## Cs2Sb2B2O7 (space group P-3m1)
DD-r2SCANH with spin-orbit coupling results
calculated band gap: 5.24 eV

## hexagonal SnSc2N (space group P6_3/mmc)
DFT (r2SCAN) results
calculated band gap: 0.00 eV

## trigonal Hf2SiO6 (space group P312)
hybrid DFT (HSE06) results
calculated band gap: 5.17 eV

## rhombohedral Bi2ZnK4 (space group R-3m)
hybrid DFT (HSE06) results
calculated band gap: 1.00 eV

## BaC4O4 (space group I4/mcm)
DD-r2SCANH with spin-orbit coupling results
calculated band gap: 5.74 eV

## monoclinic CuGe2P3 (space group Cc)
hybrid DFT (HSE06) results
calculated band gap: 0.66 eV
observed: CuGe2P3 (phase not stated): band gap = 0.9 eV (298 K)

## LiSr2AlSi2 (space group Pmc21)
hybrid DFT (HSE06) results
calculated band gap: 0.00 eV

## MgAl2Si2 (space group I-42d)
hybrid DFT (HSE06) results
calculated band gap: 0.29 eV

## rock-salt AgCl (space group Fm-3m)
DD-r2SCANH with spin-orbit coupling results
calculated band gap: 3.22 eV
observed: band gap = 3.25 eV (0 K, indirect)

## BiIBrCl (space group Pnma)
hybrid DFT (HSE06) results
calculated band gap: 3.14 eV

## orthorhombic Sn3O4 (space group Aea2)
hybrid DFT (HSE06) results
calculated band gap: 2.32 eV
observed: Sn3O4 (phase not stated): band gap = 2.9 eV (approximate value)

## tetragonal Al2LiKTe4 (space group I-4)
hybrid DFT (HSE06) results
calculated band gap: 2.86 eV

## hexagonal NOF3 (space group P6_3mc), start: r²SCAN
GW (G₀W₀@r2SCAN) results
calculated band gap: 11.03 eV

## CdO (space group Fm-3m)
DFT (r2SCAN) results
calculated band gap: 0.10 eV
observed: optical gap = 2.5 eV

## monoclinic Zn2Sb3Br (space group C2/c)
hybrid DFT (HSE06) results
calculated band gap: 1.68 eV

## RbAuCl3 (space group C2/m)
optB86b-vdW results
calculated band gap: 0.60 eV